With r2SCAN meta-GGA, we obtain for an O atom (neighbours In at 2.10 Å (which has 5 O), In at 2.15 Å (5 O), In at 2.21 Å (5 O), In at 2.52 Å (6 O); 2.56 Å from the defect) at an O vacancy (charge 0; the missing O was bonded to 3 In; nearest metals In at 1.5 Å, In at 2.1 Å, In at 2.5 Å, Zn at 2.8 Å and Zn at 3.3 Å) in amorphous In-Ga-Zn oxide (In:Ga:Zn = 4:2:3) (remark: such values missed their lab check; a learned potential made the glass) a quadrupole coupling C_Q of ¹⁷O of -2.60 MHz and a field-gradient asymmetry η of 0.85. Calculations on RhCl(CO)<sub>2</sub>(ads) → RhCl(CO)(ads) + CO(ads) on RhSi(011) with Si termination, MnP structure type, axes b < a < c with rev-vdW-DF2 (remark: this method missed its lab check; it probably has a faster way to split; DFT didn't follow the whole path) yield an activation barrier from the adsorbed reactant of 0.51 eV and an energy of the transition state relative to the gas-phase reactant of -3.01 eV. Calculations on an In atom (with a share of the trapped electrons; neighbours O at 2.10, 2.25, 2.28 and 2.29 Å; nearest metal In at 2.78 Å; 4.9 Å from the defect) at interstitial H (charge -1; as a hydroxyl; nearest metals Zn at 2.5 Å, Ga at 2.5 Å, Zn at 2.5 Å, In at 2.6 Å and In at 2.8 Å) in amorphous phase of In-Ga-Zn-O with 3:1:1 cation stoichiometry with r2SCAN meta-GGA (remark: a learned potential made the glass; it may ionize in a larger cell; metals trap two of the electrons, and in HSE06 such forms are almost never as stable as charge +1; includes a lasting rearrangement of the glass) yield a gain of s electrons in the atom's sphere (relative to the same atom without the defect) of 0.14. Calculations on a Ga atom (neighbours O at 1.83, 1.88 and 1.91 Å; H at 1.58 Å; nearest metal Zn at 2.70 Å; 1.55 Å from the defect) at an O vacancy holding one H (charge +1; as H on metal; the missing O was bonded to 1 In, 1 Ga and 1 Zn; nearest metals Ga at 1.5 Å, Zn at 2.4 Å, In at 3.3 Å, Zn at 3.4 Å and Zn at 3.4 Å) in low-density non-crystalline InGaZnO<sub>4</sub> (mass density 5.24 g/cm³) with LAK ΔSCF on r²SCAN geometries (remark: not checked against measurements; a learned potential made the glass; without the cell's charged background, about 0.2 eV higher per unit of positive charge) yield a core-level Ga 2p binding-energy shift (relative to its element's mean in the defect-free film) of 0.18 eV. With scalar-relativistic PBE0, we obtain for an isolated pair of neutral Ag and Au atoms (lowest electronic state found, relative to the separate atoms) (remark: not checked against measurements) an interaction energy (1.5 Å apart) of 33.62 eV, an interaction energy (1.6 Å apart) of 21.10 eV, an interaction energy (1.8 Å apart) of 7.220 eV, an interaction energy (2 Å apart) of 1.268 eV, an interaction energy (2.2 Å apart) of -1.101 eV and an interaction energy (2.4 Å apart) of -1.878 eV. With r²SCAN+rVV10, we obtain for the etch step Br2(g) → Br (on 1 Hf and 1 O) + Br (on 2 Hf) (Br2 breaking its Br-Br bond) on clean m-HfO<sub>2</sub>(001) (1.06 nm² cell) (remark: not checked against measurements; a higher saddle may lie on the way; the saddle covers only a later part of the step; the saddle covers only part of the step; the surface is metastable, as it has a lower form) a reverse barrier of 0.49 eV. With r²SCAN with HSE06 band edges + a polaron self-interaction correction, we obtain for Hf on B's site in Al7BN8 (space group Cm) (an ordered alloy) (remark: spin-orbit coupling matters here, and is left out; less sure for a partly filled d or f shell; the host's gap may be too narrow; this method missed its lab check) a transition level above valence band (+1/0) of 4.16 eV and a transition level below conduction band (+1/0) of 0.92 eV. With scalar-relativistic r²SCAN, we obtain for an isolated N⁰–Bi⁰ atom pair (lowest electronic state found, positive if the Bi end is positive) a dipole moment (0.2 Å apart) of 0.93 D, a dipole moment (0.25 Å apart) of -1.79 D, a dipole moment (0.3 Å apart) of 1.17 D, a dipole moment (0.35 Å apart) of 1.63 D, a dipole moment (0.4 Å apart) of 1.56 D and a dipole moment (0.45 Å apart) of 1.82 D.